DFT results

Crystal, Symmetry, System, Functional, Result
trigonal MgMoF₆, "P-31c, #163", under biaxial strain of +1.6% in the (0001) plane, DFT-HSE06, calculated E_g 2.2 eV
orthorhombic ordered Sr₀.₂₅Ca₀.₇₅TiO₃, "Amm2, #38", -, MACE-MPA-0+D3(BJ) (machine-learned potential), lowest zone-centre optic mode frequency (negative when imaginary) -73.00 1/cm
trigonal Sn₆Ge₅C, "P3m1, #156", -, MS0, mean density of states in a window of roughly ±0.4 eV centred on E_F 0.223 states/eV per atom
trigonal MnBeSeTe, "P3m1, #156", -, DFT-HSE06, formation energy per atom -0.7 eV atom⁻¹